Relaxed structures from a DFT study of HCO adsorbed on Ir(111) precovered with 3.1 acac per nm²

They can include metastable forms and reference structures, such as a clean host or a free molecule. Learned potentials proposed many of the starting structures, and made any amorphous part.

A slab (C26H36Ir150O11), relaxed in rev-vdW-DF2 with the first 100 atoms held:
223
Lattice="13.643 0 0 -6.8215 11.8152 0 0 0 30" pbc="T T F"
Ir 1.364 0.788 6
Ir 4.093 0.788 6
Ir 6.821 0.788 6
Ir 9.55 0.788 6
Ir 12.279 0.788 6
Ir 0 3.151 6
Ir 2.729 3.151 6
Ir 5.457 3.151 6
Ir 8.186 3.151 6
Ir 10.914 3.151 6
Ir -1.364 5.514 6
Ir 1.364 5.514 6
Ir 4.093 5.514 6
Ir 6.822 5.514 6
Ir 9.55 5.514 6
Ir -2.729 7.877 6
Ir 0 7.877 6
Ir 2.729 7.877 6
Ir 5.457 7.877 6
Ir 8.186 7.877 6
Ir -4.093 10.24 6
Ir -1.364 10.24 6
Ir 1.364 10.24 6
Ir 4.093 10.24 6
Ir 6.822 10.24 6
Ir 0 0 8.228
Ir 2.729 0 8.228
Ir 5.457 0 8.228
Ir 8.186 0 8.228
Ir 10.914 0 8.228
Ir -1.364 2.363 8.228
Ir 1.364 2.363 8.228
Ir 4.093 2.363 8.228
Ir 6.822 2.363 8.228
Ir 9.55 2.363 8.228
Ir -2.729 4.726 8.228
Ir 0 4.726 8.228
Ir 2.729 4.726 8.228
Ir 5.457 4.726 8.228
Ir 8.186 4.726 8.228
Ir -4.093 7.089 8.228
Ir -1.364 7.089 8.228
Ir 1.364 7.089 8.228
Ir 4.093 7.089 8.228
Ir 6.821 7.089 8.228
Ir -5.457 9.452 8.228
Ir -2.729 9.452 8.228
Ir 0 9.452 8.228
Ir 2.729 9.452 8.228
Ir 5.457 9.452 8.228
Ir 0 1.575 10.456
Ir 2.729 1.575 10.456
Ir 5.457 1.575 10.456
Ir 8.186 1.575 10.456
Ir 10.914 1.575 10.456
Ir -1.364 3.938 10.456
Ir 1.364 3.938 10.456
Ir 4.093 3.938 10.456
Ir 6.822 3.938 10.456
Ir 9.55 3.938 10.456
Ir -2.729 6.301 10.456
Ir 0 6.301 10.456
Ir 2.729 6.301 10.456
Ir 5.457 6.301 10.456
Ir 8.186 6.301 10.456
Ir -4.093 8.665 10.456
Ir -1.364 8.665 10.456
Ir 1.364 8.665 10.456
Ir 4.093 8.665 10.456
Ir 6.821 8.665 10.456
Ir -5.457 11.027 10.456
Ir -2.729 11.027 10.456
Ir 0 11.027 10.456
Ir 2.729 11.027 10.456
Ir 5.457 11.027 10.456
Ir 1.364 0.788 12.684
Ir 4.093 0.788 12.684
Ir 6.821 0.788 12.684
Ir 9.55 0.788 12.684
Ir 12.279 0.788 12.684
Ir 0 3.151 12.684
Ir 2.729 3.151 12.684
Ir 5.457 3.151 12.684
Ir 8.186 3.151 12.684
Ir 10.914 3.151 12.684
Ir -1.364 5.514 12.684
Ir 1.364 5.514 12.684
Ir 4.093 5.514 12.684
Ir 6.822 5.514 12.684
Ir 9.55 5.514 12.684
Ir -2.729 7.877 12.684
Ir 0 7.877 12.684
Ir 2.729 7.877 12.684
Ir 5.457 7.877 12.684
Ir 8.186 7.877 12.684
Ir -4.093 10.24 12.684
Ir -1.364 10.24 12.684
Ir 1.364 10.24 12.684
Ir 4.093 10.24 12.684
Ir 6.822 10.24 12.684
Ir 2.711 0.022 14.926
Ir 5.46 0.016 14.909
Ir 8.181 0.01 14.926
Ir 13.64 0.001 14.94
Ir 1.352 2.352 14.917
Ir 4.085 2.366 14.943
Ir 6.82 2.362 14.907
Ir 9.537 2.39 14.916
Ir 12.273 2.366 14.876
Ir -2.716 4.735 14.912
Ir -0.014 4.727 14.904
Ir 2.721 4.723 14.89
Ir 5.44 4.721 14.883
Ir 8.199 4.758 14.93
Ir -4.093 7.104 14.943
Ir -1.362 7.079 14.896
Ir 1.353 7.069 14.921
Ir 4.066 7.099 14.914
Ir 6.822 7.096 14.893
Ir -2.745 9.455 14.888
Ir 0.004 9.471 14.898
Ir 2.732 9.452 14.906
Ir 5.443 9.466 14.924
Ir 8.181 9.458 14.901
Ir 4.088 11.808 14.904
Ir 10.89 1.574 17.026
Ir 6.834 3.975 17.047
Ir 5.457 6.294 17.03
Ir -1.341 8.691 17.035
Ir -2.726 11.023 17.039
Ir 0.002 1.538 17.104
Ir 2.725 1.558 17.143
Ir 5.478 1.564 17.146
Ir 8.208 1.585 17.11
Ir 1.383 3.944 17.063
Ir 4.164 3.953 17.08
Ir 9.564 3.958 17.132
Ir -2.704 6.298 17.125
Ir 0.005 6.306 17.118
Ir 8.159 6.323 17.133
Ir 1.353 8.624 17.061
Ir 4.075 8.632 17.136
Ir -4.021 8.69 17.099
Ir 6.8 8.654 17.08
Ir 0.011 10.992 17.127
Ir 2.73 11.012 17.123
Ir 5.458 11.03 17.111
Ir -1.327 3.88 17.203
Ir -5.442 10.959 17.237
Ir 2.738 6.252 17.254
C -1.055 3.176 18.982
C 1.707 4.141 19.117
O 4.075 4.39 19.065
C 7.088 8.883 19.139
O -4.162 9.123 19.107
O 2.566 1.871 19.248
O -0.378 2.113 19.175
C 2.905 5.12 19.161
C -2.732 6.308 19.223
C -5.338 9.849 19.163
C 2.88 11.009 19.246
O 5.262 11.373 19.239
C 5.637 1.464 19.309
O 8.025 1.789 19.264
O 9.723 4.189 19.258
O -0.31 6.459 19.348
O 7.916 6.598 19.281
O 3.84 8.798 19.33
O -0.268 11.044 19.291
H -3.469 7.097 19.503
C 6.872 2.229 19.578
H 0.853 4.618 19.616
H 6.229 9.379 19.608
H 4.772 1.969 19.748
H 2.007 11.502 19.687
C 4.118 11.724 19.653
C 5.739 0.07 19.766
C 2.037 2.867 19.802
C -1.431 6.774 19.809
C 7.318 7.583 19.794
C 3.027 9.64 19.787
H -1.418 3.656 19.922
C 10.322 5.092 19.876
H -4.565 11.583 20.19
H 5.825 3.977 20.273
H 7.625 4.104 20.305
H 3.746 6.75 20.28
C -5.361 10.841 20.312
H -6.325 11.367 20.343
C 2.923 6.032 20.366
H 1.973 6.576 20.437
H 10.137 1.714 20.451
C 6.767 3.442 20.46
H -1.277 8.753 20.479
H -2.589 10.629 20.595
H 1.195 9.083 20.674
C 10.834 0.917 20.761
C -1.438 7.762 20.942
C -1.909 11.428 20.936
H 11.821 1.331 21
C 2.222 9.308 21.012
C 6.793 7.403 21.191
H 5.698 7.534 21.167
C 1.847 2.77 21.291
H 3.065 5.432 21.287
H -5.208 10.302 21.271
H 4.323 0.426 21.375
C 10.331 4.984 21.38
H 6.762 3.093 21.513
H -2.391 7.794 21.485
H 2.626 8.438 21.54
H 1.736 1.723 21.6
H 0.979 3.359 21.617
H 7.033 6.408 21.585
H -0.597 7.572 21.624
H 10.396 0.44 21.655
H 9.927 4.015 21.696
H 2.154 10.175 21.685
H -1.242 10.995 21.7
H 2.741 3.193 21.783
H -2.295 5.115 21.781
H 9.711 5.793 21.803
H 7.192 8.191 21.851

A slab (C26H36Ir150O11), relaxed in rev-vdW-DF2 with the first 100 atoms held:
223
Lattice="13.643 0 0 -6.8215 11.8152 0 0 0 30" pbc="T T F"
Ir 1.364 0.788 6
Ir 4.093 0.788 6
Ir 6.821 0.788 6
Ir 9.55 0.788 6
Ir 12.279 0.788 6
Ir 0 3.151 6
Ir 2.729 3.151 6
Ir 5.457 3.151 6
Ir 8.186 3.151 6
Ir 10.914 3.151 6
Ir -1.364 5.514 6
Ir 1.364 5.514 6
Ir 4.093 5.514 6
Ir 6.822 5.514 6
Ir 9.55 5.514 6
Ir -2.729 7.877 6
Ir 0 7.877 6
Ir 2.729 7.877 6
Ir 5.457 7.877 6
Ir 8.186 7.877 6
Ir -4.093 10.24 6
Ir -1.364 10.24 6
Ir 1.364 10.24 6
Ir 4.093 10.24 6
Ir 6.822 10.24 6
Ir 0 0 8.228
Ir 2.729 0 8.228
Ir 5.457 0 8.228
Ir 8.186 0 8.228
Ir 10.914 0 8.228
Ir -1.364 2.363 8.228
Ir 1.364 2.363 8.228
Ir 4.093 2.363 8.228
Ir 6.822 2.363 8.228
Ir 9.55 2.363 8.228
Ir -2.729 4.726 8.228
Ir 0 4.726 8.228
Ir 2.729 4.726 8.228
Ir 5.457 4.726 8.228
Ir 8.186 4.726 8.228
Ir -4.093 7.089 8.228
Ir -1.364 7.089 8.228
Ir 1.364 7.089 8.228
Ir 4.093 7.089 8.228
Ir 6.821 7.089 8.228
Ir -5.457 9.452 8.228
Ir -2.729 9.452 8.228
Ir 0 9.452 8.228
Ir 2.729 9.452 8.228
Ir 5.457 9.452 8.228
Ir 0 1.575 10.456
Ir 2.729 1.575 10.456
Ir 5.457 1.575 10.456
Ir 8.186 1.575 10.456
Ir 10.914 1.575 10.456
Ir -1.364 3.938 10.456
Ir 1.364 3.938 10.456
Ir 4.093 3.938 10.456
Ir 6.822 3.938 10.456
Ir 9.55 3.938 10.456
Ir -2.729 6.301 10.456
Ir 0 6.301 10.456
Ir 2.729 6.301 10.456
Ir 5.457 6.301 10.456
Ir 8.186 6.301 10.456
Ir -4.093 8.665 10.456
Ir -1.364 8.665 10.456
Ir 1.364 8.665 10.456
Ir 4.093 8.665 10.456
Ir 6.821 8.665 10.456
Ir -5.457 11.027 10.456
Ir -2.729 11.027 10.456
Ir 0 11.027 10.456
Ir 2.729 11.027 10.456
Ir 5.457 11.027 10.456
Ir 1.364 0.788 12.684
Ir 4.093 0.788 12.684
Ir 6.821 0.788 12.684
Ir 9.55 0.788 12.684
Ir 12.279 0.788 12.684
Ir 0 3.151 12.684
Ir 2.729 3.151 12.684
Ir 5.457 3.151 12.684
Ir 8.186 3.151 12.684
Ir 10.914 3.151 12.684
Ir -1.364 5.514 12.684
Ir 1.364 5.514 12.684
Ir 4.093 5.514 12.684
Ir 6.822 5.514 12.684
Ir 9.55 5.514 12.684
Ir -2.729 7.877 12.684
Ir 0 7.877 12.684
Ir 2.729 7.877 12.684
Ir 5.457 7.877 12.684
Ir 8.186 7.877 12.684
Ir -4.093 10.24 12.684
Ir -1.364 10.24 12.684
Ir 1.364 10.24 12.684
Ir 4.093 10.24 12.684
Ir 6.822 10.24 12.684
Ir -0.01 0.016 14.929
Ir 8.17 0.007 14.913
Ir 10.922 0.016 14.9
Ir 4.074 2.349 14.887
Ir -1.365 2.387 14.947
Ir 1.359 2.358 14.911
Ir 6.823 2.362 14.905
Ir 9.547 2.362 14.939
Ir 2.732 4.739 14.892
Ir 5.459 4.724 14.902
Ir 8.185 4.721 14.899
Ir 10.904 4.733 14.89
Ir -0.001 4.759 14.943
Ir -4.086 7.114 14.919
Ir -1.371 7.088 14.91
Ir 1.376 7.103 14.93
Ir 4.093 7.09 14.888
Ir 6.805 7.087 14.923
Ir -0.006 9.45 14.897
Ir 8.163 9.44 14.942
Ir -2.741 9.462 14.931
Ir 2.717 9.454 14.891
Ir 5.459 9.47 14.917
Ir -4.105 11.809 14.9
Ir -1.373 11.8 14.896
Ir 5.458 1.56 17.034
Ir 8.199 6.314 17.045
Ir 2.736 11.035 17.031
Ir 8.174 1.53 17.14
Ir 0.022 1.609 17.117
Ir 1.419 3.939 17.074
Ir 4.075 3.878 17.052
Ir 6.813 3.908 17.147
Ir 9.528 3.91 17.084
Ir -1.341 3.976 17.095
Ir 5.479 6.219 17.081
Ir 0.067 6.322 17.124
Ir -1.372 8.644 17.078
Ir 6.791 8.63 17.131
Ir -4.1 8.656 17.133
Ir 1.428 8.692 17.082
Ir 4.093 8.676 17.084
Ir -5.464 11.021 17.097
Ir 5.463 11.037 17.11
Ir -2.672 11.051 17.086
Ir 2.739 1.532 17.236
Ir 10.932 1.573 17.162
Ir -2.74 6.269 17.231
Ir 2.795 6.292 17.207
Ir 0.006 10.97 17.215
C -2.406 5.575 19.007
O 4.998 6.03 19.05
O -1.705 4.523 19.148
C 3.78 6.689 19.136
C 4.072 8.217 19.119
C -1.047 8.84 19.122
O 1.31 9.213 19.069
C 0.104 9.889 19.142
C -5.127 11.232 19.144
O -2.776 11.546 19.072
C 2.863 0.452 19.15
O -0.116 1.882 19.24
O 9.25 4.138 19.245
O 0.004 6.656 19.234
C 11.14 1.542 19.297
O 7.966 1.628 19.305
C 6.879 3.761 19.28
O 6.474 8.606 19.253
O -4.234 8.962 19.259
O 5.14 11.086 19.263
C 8.079 4.607 19.476
H 3.248 8.746 19.618
H -1.925 9.256 19.635
C 11.118 0.113 19.703
H 5.989 4.226 19.722
H -6.009 11.642 19.66
C 12.436 2.037 19.834
H 10.31 2.083 19.769
C -0.571 7.616 19.801
C 5.357 8.496 19.811
C -4.695 9.98 19.826
C 7.189 2.447 19.851
H -2.768 6.04 19.949
H 8.703 6.616 20.007
H 3.708 2.175 20.128
H 2.724 5.101 20.146
H 6.942 6.289 20.172
C 2.893 1.455 20.293
H 1.947 2.007 20.349
C 7.947 5.868 20.285
C 2.965 6.163 20.304
C 0.03 10.816 20.331
H -0.95 11.311 20.348
H 0.817 11.568 20.263
H 2.031 6.724 20.41
H 2.864 10.576 20.556
C 3.413 11.488 20.834
H 9.524 0.458 21.115
H 5.653 1.745 21.143
C 6.672 2.157 21.233
C -1.161 2.579 21.235
H 3.554 6.253 21.238
H 3.067 0.933 21.256
H 8.099 5.591 21.349
C -0.697 7.511 21.297
C 5.366 8.535 21.317
C -4.709 9.941 21.33
H 0.164 10.243 21.27
H -0.278 3.218 21.362
H 11.569 3.144 21.461
H -0.59 6.467 21.621
H -1.654 7.932 21.639
H 7.294 1.417 21.749
H 5.638 7.528 21.68
H 4.378 8.783 21.722
H -4.767 8.906 21.693
H 6.122 9.242 21.681
H -3.76 10.384 21.682
H -5.527 10.546 21.742
H 4.051 11.252 21.704
H 6.601 3.082 21.823
H 0.108 8.108 21.76
H 12.552 1.735 21.946

A slab (C26H36Ir150O11), relaxed in rev-vdW-DF2 with the first 100 atoms held:
223
Lattice="13.643 0 0 -6.8215 11.8152 0 0 0 30" pbc="T T F"
Ir 1.364 0.788 6
Ir 4.093 0.788 6
Ir 6.821 0.788 6
Ir 9.55 0.788 6
Ir 12.279 0.788 6
Ir 0 3.151 6
Ir 2.729 3.151 6
Ir 5.457 3.151 6
Ir 8.186 3.151 6
Ir 10.914 3.151 6
Ir -1.364 5.514 6
Ir 1.364 5.514 6
Ir 4.093 5.514 6
Ir 6.822 5.514 6
Ir 9.55 5.514 6
Ir -2.729 7.877 6
Ir 0 7.877 6
Ir 2.729 7.877 6
Ir 5.457 7.877 6
Ir 8.186 7.877 6
Ir -4.093 10.24 6
Ir -1.364 10.24 6
Ir 1.364 10.24 6
Ir 4.093 10.24 6
Ir 6.822 10.24 6
Ir 0 0 8.228
Ir 2.729 0 8.228
Ir 5.457 0 8.228
Ir 8.186 0 8.228
Ir 10.914 0 8.228
Ir -1.364 2.363 8.228
Ir 1.364 2.363 8.228
Ir 4.093 2.363 8.228
Ir 6.822 2.363 8.228
Ir 9.55 2.363 8.228
Ir -2.729 4.726 8.228
Ir 0 4.726 8.228
Ir 2.729 4.726 8.228
Ir 5.457 4.726 8.228
Ir 8.186 4.726 8.228
Ir -4.093 7.089 8.228
Ir -1.364 7.089 8.228
Ir 1.364 7.089 8.228
Ir 4.093 7.089 8.228
Ir 6.821 7.089 8.228
Ir -5.457 9.452 8.228
Ir -2.729 9.452 8.228
Ir 0 9.452 8.228
Ir 2.729 9.452 8.228
Ir 5.457 9.452 8.228
Ir 0 1.575 10.456
Ir 2.729 1.575 10.456
Ir 5.457 1.575 10.456
Ir 8.186 1.575 10.456
Ir 10.914 1.575 10.456
Ir -1.364 3.938 10.456
Ir 1.364 3.938 10.456
Ir 4.093 3.938 10.456
Ir 6.822 3.938 10.456
Ir 9.55 3.938 10.456
Ir -2.729 6.301 10.456
Ir 0 6.301 10.456
Ir 2.729 6.301 10.456
Ir 5.457 6.301 10.456
Ir 8.186 6.301 10.456
Ir -4.093 8.665 10.456
Ir -1.364 8.665 10.456
Ir 1.364 8.665 10.456
Ir 4.093 8.665 10.456
Ir 6.821 8.665 10.456
Ir -5.457 11.027 10.456
Ir -2.729 11.027 10.456
Ir 0 11.027 10.456
Ir 2.729 11.027 10.456
Ir 5.457 11.027 10.456
Ir 1.364 0.788 12.684
Ir 4.093 0.788 12.684
Ir 6.821 0.788 12.684
Ir 9.55 0.788 12.684
Ir 12.279 0.788 12.684
Ir 0 3.151 12.684
Ir 2.729 3.151 12.684
Ir 5.457 3.151 12.684
Ir 8.186 3.151 12.684
Ir 10.914 3.151 12.684
Ir -1.364 5.514 12.684
Ir 1.364 5.514 12.684
Ir 4.093 5.514 12.684
Ir 6.822 5.514 12.684
Ir 9.55 5.514 12.684
Ir -2.729 7.877 12.684
Ir 0 7.877 12.684
Ir 2.729 7.877 12.684
Ir 5.457 7.877 12.684
Ir 8.186 7.877 12.684
Ir -4.093 10.24 12.684
Ir -1.364 10.24 12.684
Ir 1.364 10.24 12.684
Ir 4.093 10.24 12.684
Ir 6.822 10.24 12.684
Ir 2.722 0.015 14.88
Ir 5.456 0.021 14.886
Ir 8.195 0.005 14.897
Ir 12.289 2.342 14.921
Ir 1.349 2.369 14.901
Ir 4.082 2.384 14.912
Ir 6.807 2.378 14.926
Ir 9.541 2.359 14.898
Ir -2.727 4.732 14.878
Ir 0.013 4.712 14.875
Ir 2.727 4.719 14.947
Ir 8.166 4.744 14.91
Ir -4.091 7.099 14.894
Ir -1.366 7.099 14.896
Ir 1.37 7.079 14.896
Ir 4.083 7.085 14.908
Ir -2.727 9.446 14.883
Ir 0.005 9.442 14.917
Ir 2.729 9.446 14.925
Ir -5.445 9.452 14.927
Ir -6.818 11.808 14.91
Ir 4.099 11.813 14.933
Ir 5.444 4.746 14.961
Ir 6.822 7.103 14.975
Ir 5.458 9.451 14.95
Ir -1.382 3.935 17.044
Ir 9.557 3.946 17.016
Ir -0.032 6.27 17.034
Ir -2.727 11.041 17.032
Ir -0.035 11.029 17.034
Ir 5.45 1.536 17.109
Ir 2.704 1.576 17.051
Ir 8.181 1.561 17.132
Ir 10.903 1.604 17.11
Ir 6.834 3.928 17.115
Ir -2.711 6.272 17.146
Ir 2.67 6.291 17.134
Ir 5.464 6.335 17.118
Ir 8.207 6.274 17.122
Ir -4.044 8.665 17.146
Ir -1.348 8.662 17.098
Ir 1.354 8.678 17.1
Ir 6.864 8.702 17.126
Ir -5.403 11.046 17.108
Ir 2.725 11.014 17.1
Ir 5.405 11.037 17.097
Ir 4.085 3.909 17.18
Ir 4.082 8.615 17.181
Ir 0.002 1.509 17.264
Ir 1.319 3.914 17.271
O 8.862 6.012 19.06
C -3.514 6.56 19.094
O 5.232 6.783 19.081
C 4.159 7.665 19.141
O 5.525 11.452 19.066
C -0.152 0.412 19.181
O 5.163 1.474 19.232
O 10.659 1.95 19.245
C 0.795 4.04 19.191
O 6.732 4.162 19.212
C 2.871 6.789 19.185
C -3.694 8.114 19.181
O 1.21 8.494 19.175
O -1.433 8.871 19.197
O 7.023 8.984 19.215
O 2.443 11.045 19.221
C -5.756 11.25 19.155
C 8.299 1.437 19.264
C 4.356 3.758 19.308
H -0.332 3.975 19.311
C 8.351 -0.001 19.633
H 7.42 1.901 19.727
H -4.906 11.703 19.69
C 9.53 2.089 19.769
C 4.4 2.336 19.754
H 3.509 4.22 19.829
C 5.646 4.311 19.822
H 3.073 5.896 19.785
C 1.751 7.519 19.762
H -4.59 8.266 19.792
C -2.549 8.777 19.776
C 7.471 9.988 19.816
H -2.537 4.858 19.99
H 5.034 9.409 20.101
O 1.454 4.186 20.215
C -2.662 5.931 20.187
H -1.663 6.388 20.219
H -1.001 2.061 20.296
C 4.277 8.65 20.295
C -0.218 1.302 20.408
H 3.332 9.187 20.446
H -0.412 11.759 20.535
H 0.742 1.795 20.591
H 0.517 10.215 20.622
H 8.895 3.865 20.712
C 0.58 11.307 20.678
H 3.546 0.852 21.05
C 3.657 1.943 20.995
H 2.683 2.448 21.035
C 9.404 2.927 21.005
C 1.269 7.206 21.145
H -3.141 10.335 21.093
C 5.735 4.869 21.215
H 6.506 5.65 21.236
H -3.154 6.058 21.172
H 0.954 6.151 21.187
H 4.54 8.096 21.218
C -2.633 9.357 21.16
H 13.167 0.687 21.29
C 7.464 9.903 21.318
H 10.388 3.164 21.427
H 0.44 7.866 21.429
H 4.771 5.274 21.547
H 7.551 8.859 21.648
H -1.631 9.522 21.574
H 6.489 10.287 21.665
H 0.952 11.609 21.676
H 8.771 2.427 21.755
H -3.23 8.719 21.826
H -5.397 10.527 21.77
H 4.227 2.279 21.881
H 6.032 4.062 21.911
H 2.101 7.315 21.861

A slab (C26H36Ir150O11), relaxed in rev-vdW-DF2 with the first 100 atoms held:
223
Lattice="13.643 0 0 -6.8215 11.8152 0 0 0 30" pbc="T T F"
Ir 1.364 0.788 6
Ir 4.093 0.788 6
Ir 6.821 0.788 6
Ir 9.55 0.788 6
Ir 12.279 0.788 6
Ir 0 3.151 6
Ir 2.729 3.151 6
Ir 5.457 3.151 6
Ir 8.186 3.151 6
Ir 10.914 3.151 6
Ir -1.364 5.514 6
Ir 1.364 5.514 6
Ir 4.093 5.514 6
Ir 6.822 5.514 6
Ir 9.55 5.514 6
Ir -2.729 7.877 6
Ir 0 7.877 6
Ir 2.729 7.877 6
Ir 5.457 7.877 6
Ir 8.186 7.877 6
Ir -4.093 10.24 6
Ir -1.364 10.24 6
Ir 1.364 10.24 6
Ir 4.093 10.24 6
Ir 6.822 10.24 6
Ir 0 0 8.228
Ir 2.729 0 8.228
Ir 5.457 0 8.228
Ir 8.186 0 8.228
Ir 10.914 0 8.228
Ir -1.364 2.363 8.228
Ir 1.364 2.363 8.228
Ir 4.093 2.363 8.228
Ir 6.822 2.363 8.228
Ir 9.55 2.363 8.228
Ir -2.729 4.726 8.228
Ir 0 4.726 8.228
Ir 2.729 4.726 8.228
Ir 5.457 4.726 8.228
Ir 8.186 4.726 8.228
Ir -4.093 7.089 8.228
Ir -1.364 7.089 8.228
Ir 1.364 7.089 8.228
Ir 4.093 7.089 8.228
Ir 6.821 7.089 8.228
Ir -5.457 9.452 8.228
Ir -2.729 9.452 8.228
Ir 0 9.452 8.228
Ir 2.729 9.452 8.228
Ir 5.457 9.452 8.228
Ir 0 1.575 10.456
Ir 2.729 1.575 10.456
Ir 5.457 1.575 10.456
Ir 8.186 1.575 10.456
Ir 10.914 1.575 10.456
Ir -1.364 3.938 10.456
Ir 1.364 3.938 10.456
Ir 4.093 3.938 10.456
Ir 6.822 3.938 10.456
Ir 9.55 3.938 10.456
Ir -2.729 6.301 10.456
Ir 0 6.301 10.456
Ir 2.729 6.301 10.456
Ir 5.457 6.301 10.456
Ir 8.186 6.301 10.456
Ir -4.093 8.665 10.456
Ir -1.364 8.665 10.456
Ir 1.364 8.665 10.456
Ir 4.093 8.665 10.456
Ir 6.821 8.665 10.456
Ir -5.457 11.027 10.456
Ir -2.729 11.027 10.456
Ir 0 11.027 10.456
Ir 2.729 11.027 10.456
Ir 5.457 11.027 10.456
Ir 1.364 0.788 12.684
Ir 4.093 0.788 12.684
Ir 6.821 0.788 12.684
Ir 9.55 0.788 12.684
Ir 12.279 0.788 12.684
Ir 0 3.151 12.684
Ir 2.729 3.151 12.684
Ir 5.457 3.151 12.684
Ir 8.186 3.151 12.684
Ir 10.914 3.151 12.684
Ir -1.364 5.514 12.684
Ir 1.364 5.514 12.684
Ir 4.093 5.514 12.684
Ir 6.822 5.514 12.684
Ir 9.55 5.514 12.684
Ir -2.729 7.877 12.684
Ir 0 7.877 12.684
Ir 2.729 7.877 12.684
Ir 5.457 7.877 12.684
Ir 8.186 7.877 12.684
Ir -4.093 10.24 12.684
Ir -1.364 10.24 12.684
Ir 1.364 10.24 12.684
Ir 4.093 10.24 12.684
Ir 6.822 10.24 12.684
Ir 2.712 0.022 14.926
Ir 5.46 0.014 14.911
Ir 8.182 0.011 14.927
Ir 13.639 0.001 14.939
Ir 1.35 2.353 14.916
Ir 4.084 2.367 14.947
Ir 6.818 2.362 14.907
Ir 9.535 2.387 14.917
Ir 12.271 2.366 14.881
Ir -2.722 4.738 14.922
Ir -0.014 4.718 14.886
Ir 2.723 4.724 14.887
Ir 5.439 4.721 14.884
Ir 8.2 4.759 14.933
Ir -1.364 7.074 14.89
Ir 1.366 7.078 14.888
Ir 4.069 7.101 14.917
Ir 6.823 7.097 14.894
Ir -5.461 9.457 14.903
Ir -2.743 9.451 14.895
Ir 0.003 9.47 14.901
Ir 2.732 9.455 14.907
Ir 5.444 9.467 14.926
Ir 4.087 11.81 14.905
Ir -4.082 7.095 14.964
Ir 10.887 1.575 17.032
Ir 6.826 3.977 17.046
Ir 5.454 6.294 17.031
Ir -1.339 8.665 17.038
Ir -2.727 11.024 17.04
Ir 0.006 1.542 17.1
Ir 2.721 1.564 17.145
Ir 8.202 1.584 17.112
Ir 1.369 3.953 17.056
Ir 4.156 3.959 17.083
Ir 9.56 3.957 17.131
Ir 0.014 6.307 17.052
Ir 8.154 6.323 17.137
Ir 1.354 8.612 17.057
Ir 4.072 8.635 17.141
Ir -4.023 8.686 17.103
Ir 6.799 8.655 17.08
Ir 0.007 10.986 17.126
Ir 2.729 11.011 17.127
Ir 5.458 11.033 17.111
Ir 5.47 1.563 17.153
Ir -1.327 3.895 17.203
Ir -2.672 6.292 17.209
Ir -5.44 10.96 17.234
Ir 2.714 6.258 17.252
C -1.11 3.136 18.974
C 1.671 4.157 19.111
O 4.043 4.409 19.065
C 7.085 8.895 19.138
O -4.168 9.121 19.103
O -0.395 2.095 19.153
O 9.61 4.116 19.24
C 2.869 5.13 19.16
C -5.338 9.854 19.162
C 2.883 11 19.245
O 5.262 11.387 19.232
C 5.595 1.395 19.311
O 7.977 1.767 19.257
O 2.54 1.89 19.253
O 7.881 6.598 19.276
O 3.851 8.79 19.317
O -0.243 11.012 19.273
C -2.817 6.218 19.357
H -3.495 7.079 19.53
C 6.813 2.193 19.559
H 0.813 4.636 19.602
H -1.764 8.654 19.58
H 6.229 9.398 19.606
C 4.115 11.74 19.641
H 2.008 11.48 19.698
C 5.756 0.012 19.778
H 4.72 1.876 19.759
C 2 2.885 19.8
C 7.298 7.59 19.792
C 3.082 9.646 19.817
H -1.521 3.59 19.898
C 10.133 5.027 19.919
H -0.095 8.133 19.995
C -1.53 6.534 20.067
H 7.475 4.139 20.185
C -1.161 7.989 20.216
H -4.533 11.571 20.192
H 5.695 3.886 20.288
H 3.692 6.773 20.274
C -5.347 10.846 20.31
H -6.298 11.394 20.337
H 10.119 1.728 20.435
C 6.682 3.421 20.416
C 2.879 6.045 20.364
H 1.917 6.568 20.451
O -0.828 5.676 20.616
C 10.824 0.938 20.743
H -2.551 10.6 20.68
H 11.806 1.36 20.981
H 1.342 9.453 21.023
C -1.818 11.363 20.992
H 5.666 7.55 21.148
C 2.435 9.381 21.147
C 6.759 7.409 21.183
C 1.786 2.797 21.285
H 3.033 5.445 21.283
H -1.339 8.257 21.274
H -5.21 10.305 21.269
C 9.999 4.908 21.413
H 4.477 0.367 21.496
H 6.786 3.098 21.472
H 2.7 8.398 21.548
H 10.39 0.464 21.641
H 1.659 1.752 21.597
H 0.925 3.405 21.593
H 6.986 6.41 21.576
H 9.331 4.08 21.678
H -1.118 10.875 21.689
H 2.681 3.208 21.786
H -2.647 4.743 21.849
H 9.618 5.853 21.83
H 7.159 8.189 21.85
H 2.72 10.167 21.865
